Computed values

compound & space group & system & theory & remark & ΔE$_f$ [eV] \\
\hline
AuCu3-type Al$_3$Pu & - & neutral aluminum interstitial (Al$_\text{i}$), supercell size: 32 atoms, chemical potential limit: Pu-rich & PBEsol & doubtful & 1.0 \\
Sn$_2$Pb$_4$Se$_5$Te & P3m1, trigonal & neutral lead-site vacancy (V$_\text{Pb}$) (site 2 of 4), pure-element reservoirs, 36-atom supercell & MACE-MPA-0 (machine-learned potential) & - & 1.1 \\
Sc2TaRh9 & P4/mmm & neutral Rh vacancy (site 4 of 4), 48-atom cell, from the pure elements & r2SCAN+SOC & doubtful: it includes the strain energy of another functional's geometry & 2.5 \\
In$_2$STe$_2$ & Fdd2, orthorhombic & neutral sulfur interstitial (S$_\text{i}$), pure-element reservoirs, 30-atom supercell & PBEsol & - & 0.1 \\